1. Sc6Pt5In [Cmmm, no. 65]: r2SCAN states at the Fermi level per eV per atom of its element (Sc 3d) 0.57, states at the Fermi level per eV per atom of its element (Pt 5d) 0.23, states at the Fermi level per eV per atom of its element (In 5s) 0.034, states at the Fermi level per eV per atom of its element (In 5p) 0.50
2. NbZn13 [C2/m]: r2SCAN states at the Fermi level per eV per atom of its element (Nb 4d) 0.51, states at the Fermi level per eV per atom of its element (Zn 3d) 0.004
3. La2ScRhPd2Sn3 [Amm2, no. 38]: r2SCAN states at the Fermi level per eV per atom of its element (Sn 5p) 0.34
4. Mg4RhIrGe2 [P-6m2, no. 187]: r2SCAN states at the Fermi level per eV per atom of its element (Rh 4d) 0.33, states at the Fermi level per eV per atom of its element (Ir 5d) 0.30, states at the Fermi level per eV per atom of its element (Ge 4s) 0.034, states at the Fermi level per eV per atom of its element (Ge 4p) 0.35